DFT results

ScTiAl6 [P4/mmm] by MACE-MPA-0 (machine-learned potential) → average volume per atom 16.4 Å³ per atom